First-principles data

Formula	Case	Functional	Remark	log10(kf/s⁻¹) at 200 °C	log10(kf/s⁻¹) at 300 °C	log10(kf/s⁻¹) at 400 °C
Si₂H₆* dissociation to SiH₃SiH₂* + H* on F/Ir(211) with 12.8 F atoms/nm²	slab cell with a surface area of 1.09 nm²	harmonic transition-state theory on RPBE//rev-vdW-DF2	the layer rearranges into a higher form than its reference, and a lower one may exist; a pose with a barely broken bond is lower; an adsorbed state may be short-lived; it may split as it lands; the barrier may be too low, as DFT didn't follow the whole path; an earlier saddle may be higher; the reactant is unbound in this method, so this means little	13.0	13.1	13.1